S substituting for F in a sheet of AcFBrI (1 in 9) was studied in DFT-r2SCAN, where its unit-cell edge length a equals 4.483 angstrom, its vertical distance between the top and bottom atoms equals 4.328 angstrom, its average distance from the impurity site to the 3 nearest atoms equals 2.824 angstrom and its relative variation of the area per atom equals 3.047 %. The (010) face of orthorhombic Ag2CuAl4 (Imm2) (film thickness 9.6 Å) was studied in DFT-r2SCAN, where its work function Φ equals 4.39 eV. Within BEEF-vdW, orthorhombic Ni4CuRhAl8 (Cmmm) (remark: doubtful: it includes the strain energy of another functional's geometry) is found to have an energy of mixing ΔE_mix (reference states: Ni2CuAl4 and Ni2RhAl4, both in space group I4/mmm) of 13.26 meV per atom. rhombohedral Ti2PbN (R-3m) was studied in r2SCAN+rVV10, where its computed electronic band gap equals 0.00 eV. Within r2SCAN+D3(BJ), a neutral As-on-Ga antisite defect in trigonal InGaAl4As6 (P3m1) (48 atoms/cell) is found to have a M_tot per cell of 0.000 μ_B and a largest local magnetic moment (spin contribution) of 0.000 μ_B. Ge replacing Bi (site 3 of 3) in monoclinic Bi3InTe6 (Cm) (1/9 substitution) was studied in HSE06+D3(BJ), where its computed largest eigenvalue gap in the neighborhood of the Fermi level equals 0.362 eV and its computed energy separation between the highest filled and lowest empty states equals 0.000 eV. cubic Ba2UCoO6 (Fm-3m) was studied in CHGNet 0.3.0 (machine-learned potential), where its volume equals 15.1 Å3/atom. Within DFT-HSE06, cubic Ca6SnSiNF (F-43m) (remark: doubtful: the cell and its end members may not have kept one structure) is found to have an energy of mixing ΔE_mix (reference states: Ca6Sn2NF and Ca6Si2NF, both in space group Fm-3m) of 6.057 meV per atom. The (100) face of orthorhombic ScCuB (Cmcm) (film thickness 5.1 Å) was studied in DFT-PBEsol, where its surface energy equals 2.40 J/m^2. Within WC, Ti2MoSb (P4/mmm) (remark: doubtful: it includes the strain energy of another functional's geometry) is found to have an enthalpy of formation of -0.35 eV atom⁻¹. Within vdW-DF3-opt2, a sheet of HgPF6Br (P1) (1 layer) is found to have a computed electronic band gap of 2.42 eV. Within DFT (LDA), orthorhombic Sc3GeN (Cmcm) is found to have a density of states within about 0.4 eV of the Fermi energy of 0.726 states/eV per atom. Ta replacing Zr in tetragonal ZrTiSn (P4/nmm) (1/8 substitution) was studied in PET-MAD-S 1.6 (machine-learned potential), where its energy of substitution equals 1.67 eV. Within DFT-PBEsol, a neutral Hg-on-Te antisite defect (next to 1 Cd and 3 Hg) in trigonal CdHgSeTe (P3m1) (32 atoms/cell) is found to have a computed energy separation between the highest filled and lowest empty states of 0.087 eV. Within HISS, tetragonal LaScRhSi2 (I-4m2) is found to have a density of states within about 0.2 eV of the Fermi energy of 0.371 states/eV per atom. ZrAgAl (P-6m2) was studied in DFT-PBEsol (remark: without LO-TO splitting), where its highest phonon wavenumber at q = 0 (without LO–TO splitting) equals 313 1/cm. Within DFT-r2SCAN, a neutral N vacancy defect (site 3 of 6) in monoclinic Ga2AlN3 (Pm) (24 atoms/cell) is found to have a mean outward relaxation of the nearest neighbours around the defect of -0.053 angstrom and a greatest distance moved by any host atom of 0.071 angstrom. Within DFT-r2SCAN, Ag15In4Bi (P4/mmm) is found to have a unit-cell edge length a of 4.209 angstrom and a c-axis length of 21.20 angstrom. The (001) face of monoclinic Au3Ag2Sn2 (C2/m) (film thickness 12.7 Å) was studied in DFT-PBEsol, where its work function Φ equals 4.72 eV. MgZrAuIn (F-43m) was studied in DFT-PBEsol, where its power reflection coefficient at 589 nm equals 46.57 %, its n at 589 nm equals 3.403, its k (589 nm) equals 2.468, its n at 193 nm equals 1.102 and its k (193 nm) equals 2.440. Within DFT-PBEsol, Rb replacing Sr (8-fold site) in beta-strontium orthosilicate (1/8 substitution) is found to have an energy of substitution of 5.21 eV. Within vdW-DF2, the (110) face of tetragonal La2AsTe (P4/mmm) (film thickness 12.5 Å) (remark: doubtful) is found to have a density of states within about 0.2 eV of the Fermi energy of 0.456 states/eV per atom. Within DFT-HSE06, Sc2Pt8As (P4/mmm) is found to have a density of states within about 0.4 eV of the Fermi energy of 0.332 states/eV per atom. Within DFT-r2SCAN, the (11-20) face of rhombohedral LaAuCu2 (R3m) (film thickness 4.3 Å) is found to have a work function Φ of 3.85 eV.